Simulation summary

crystal & case & functional & remark & result \\
\hline
amorphous In-Zn oxide (In:Zn = 5:1) & In atom (with a share of the trapped electrons; neighbours O at 2.10, 2.13 and 2.21 Å; nearest metal Zn at 3.01 Å; 2.43 Å from the defect) at interstitial H (charge -1; as a hydroxyl; nearest metals In at 2.4 Å, In at 2.7 Å, In at 2.8 Å, In at 2.8 Å and Zn at 3.2 Å) & DFT-r2SCAN & such values missed their lab check, which had only other elements; a learned potential made the glass; it may ionize in a larger cell; metals trap two of the electrons, and in HSE06 such forms are almost never as stable as charge +1; includes a lasting rearrangement of the glass & ¹¹⁵In nuclear quadrupole coupling constant (C_Q) -304 MHz; η (EFG) 0.79 \\
amorphous ternary oxide containing indium and zinc in a mole ratio of 2 to 1 & In atom (bonded to 5 O; 2.67 Å from the defect) at an O vacancy (charge 0; the missing O was bonded to 3 In and 1 Zn; nearest metals In at 1.7 Å, In at 2.2 Å, Zn at 2.3 Å, In at 2.7 Å and Zn at 3.4 Å) & DFT-r2SCAN & such values missed their lab check, which had only other elements; a learned potential made the glass; it may ionize in a larger cell & ¹¹⁵In nuclear quadrupole coupling constant (C_Q) 213 MHz; η (EFG) 0.60 \\
amorphous ternary oxide containing indium and gallium in a mole ratio of 2 to 1 & In atom (bonded to 6 O; 3.91 Å from the defect) at an O vacancy holding two H (charge 0; as two H on metals; the missing O was bonded to 2 In and 1 Ga; nearest metals Ga at 1.9 Å, In at 2.0 Å, In at 2.1 Å, In at 3.4 Å and In at 3.8 Å) & HSE06 on r2SCAN geometries & such values missed their lab check, which had only other elements; a learned potential made the glass; the structure isn't a minimum in HSE06; includes a lasting rearrangement of the glass & ¹¹⁵In nuclear quadrupole coupling constant (C_Q) 211 MHz \\
amorphous multicomponent oxide with In, Ga and Zn cations in a mole ratio of 2:3:1 & In atom (bonded to 6 O at 2.08 to 2.41 Å) (the lower in coupling of 2 such), defect-free, quenched sample 5 & DFT-r2SCAN & such values missed their lab check, which had only other elements; a learned potential made the glass & ¹¹⁵In nuclear quadrupole coupling constant (C_Q) -255 MHz; η (EFG) 0.75 \\